First-principles data

the oxidative addition Rh(CH2CHCH2)(CO)2(g) + H2S(g) → RhH(CH2CHCH2)(SH)(CO)2(g) was studied in ωB97M-V//ωB97X-D3(BJ) (remark: this method missed its lab check on transition metals' reaction enthalpies; a species has a lower, rearranged form; the path may end in a higher isomer of the product), where its reaction enthalpy at 298 K equals 11.4 kJ/mol, its Gibbs energy of reaction at 100 °C and 1 bar equals 69.1 kJ/mol, its Gibbs energy of reaction at 200 °C and 1 bar equals 84.5 kJ/mol, its Gibbs energy of reaction at 300 °C and 1 bar equals 99.9 kJ/mol and its Gibbs energy of reaction at 400 °C and 1 bar equals 115.0 kJ/mol.